{"compound": "B1 caesium hydride", "experimental value": "band gap = 4.4 eV (at zero pressure)", "method": "r2SCAN+rVV10", "calculated band-gap energy [eV]": 2.5}
{"compound": "orthorhombic FeSi₃", "space_group": "Pbam, no. 55", "method": "DFT-r2SCAN", "calculated band-gap energy [eV]": 0.0}
{"compound": "monoclinic HfY₂CaSe₆", "space_group": "C2/m, no. 12", "method": "DFT-r2SCAN", "calculated band-gap energy [eV]": 1.6}
{"compound": "Al2O2(CO3)", "space_group": "Pbam", "method": "r2SCAN+rVV10", "calculated band-gap energy [eV]": 3.2}
{"compound": "orthorhombic MoRa₂O₄", "space_group": "Pnma, no. 62", "method": "r2SCAN+U", "calculated band-gap energy [eV]": 1.2}
{"compound": "monoclinic Sn₂PbHg₃NaK₅", "space_group": "C2/m, no. 12", "method": "HSE06 with spin-orbit coupling", "calculated band-gap energy [eV]": 0.5}
{"compound": "CaGa5Si3", "space_group": "P21/m", "method": "DFT-r2SCAN", "calculated band-gap energy [eV]": 0.0}
{"compound": "monoclinic InBS₃", "space_group": "Cc, no. 9", "method": "r2SCAN+rVV10", "calculated band-gap energy [eV]": 2.2}